DFT results

## non-crystalline SiO2 of normal mass density from a bond-switching simulation, reaction Si-O + H2 → Si-H + H-O of one molecule with one Si-O bond, at one 1.61 Å bond picked as typical, with the attacked Si bonded to 4 O, and the leaving O to 2 Si at an angle of 146° to the bond
r2SCAN+rVV10 results
remark: this method missed its lab check on reaction energies; the glass is a bond-switching model
free energy of reaction (each gas at 1 bar, 25 °C): 2.12 eV
free energy of reaction (each gas at 1 bar, 400 °C): 2.59 eV
free energy of reaction (each gas at 1 bar, 900 °C): 3.21 eV

## sphalerite ZnTe, gadolinium replacing zinc
r2SCAN+rVV10 with HSE06 band edges results
remark: this method missed its lab check
highest stable charge: 1 e
lowest stable charge: -1 e

## clean NiSi(010) (Pnma setting, b the shortest axis), surface Si atom (bonded to 4 Ni and Si, and to N of the adsorbate; 0.1 Å above the adsorbate-free surface's top heavy atom; one of 2 alike) beside intact adsorbed Hf(NMe2)4, coverage 0.44 per nm²
PBEsol ΔSCF on r2SCAN+rVV10 geometries results
remark: its lab check passed, but had no case like this; the thin slab distorts; the surface is metastable, as it has a lower form; partly dissociated, with a bond stretched by over 18%
core-level Si 2p3/2 binding energy (from the Fermi level, calibrated to one measured line): 99.85 eV
core-level Si 2p3/2 binding-energy shift (relative to the substrate's own line): 0.09 eV

## detachment of the CCHCHCHCH ring from Ir(cyclo[CCHCHCHCH])(CO)2* on Ir(100), with the ring and Ir(CO)2 both remaining adsorbed
rev-vdW-DF2 results
remark: this method puts whole depositions too far uphill; an adsorbate's ring lies on the surface, and has nearly left its metal
reaction energy (each species adsorbed separately): 0.52 eV

## a-In–Ga–Zn–O with cation ratio In:Ga:Zn = 1:3:2, O atom (of a hydroxyl; neighbours Ga at 1.83 Å (which has 4 O), Zn at 1.92 Å (4 O); H at 0.981 Å; 0.98 Å from the defect) at interstitial H (charge +1; as a hydroxyl; nearest metals Ga at 2.4 Å, Zn at 2.6 Å, Ga at 2.7 Å, Ga at 2.9 Å and Zn at 3.0 Å), 1 eV broadening, energy scale calibrated to ZnO's measured peak
r2SCAN with half a core hole results
remark: not checked against measurements; a learned potential made the glass
peak cross-section of the O K-edge absorption (the only peak): 1.35 Mb

## hydroxylated wurtzite ZnO(0001), with 5.6 bridging OH per nm², surface Zn atom (bonded to 3 O, and to O of the adsorbate; 1.2 Å below the adsorbate-free surface's top heavy atom) beside the adsorbed product of the step O-Sn(NMe2)3* + H2O → O-Sn(NMe2)2(OH)* + HNMe2 (earlier: Sn(NMe2)4 binds at O-H and loses NMe2 as HNMe2), coverage 0.92 per nm²
r2SCAN+rVV10 results
remark: the slab has an unscreened polarization field; the product may have lower forms
shortest bond length Zn-O: 1.97 Å
longest bond length Zn-O: 2.01 Å
bond length Zn-O (to the adsorbate): 2.02 Å

## InGaZnO4 with an amorphous structure, In atom (neighbours O at 2.09, 2.11, 2.12, 2.25 and 2.28 Å; nearest metal Zn at 3.06 Å; 4.1 Å from the defect) at an O vacancy holding one H (charge 0; as H on metal; the missing O was bonded to 1 In, 1 Ga and 2 Zn; nearest metals Ga at 2.0 Å, Zn at 2.2 Å, In at 2.3 Å, Zn at 2.4 Å and In at 3.5 Å)
r2SCAN results
remark: a learned potential made the glass; it may ionize in a larger cell; this form is never the stable one in HSE06
net s spin on the atom (in its PAW sphere): 0.007 electrons
net p spin on the atom (in its PAW sphere): 0.003 electrons
net d spin on the atom (in its PAW sphere): 0.001 electrons

## the gas-phase dissociation W(vtms)(CO)4 → W(CO)4 + SiMe3(vinyl), vtms: vinyltrimethylsilane
PBE0-D3(BJ)//ωB97X-D3(BJ) results
remark: not checked against measurements
bond dissociation energy at 0 K: 2.10 eV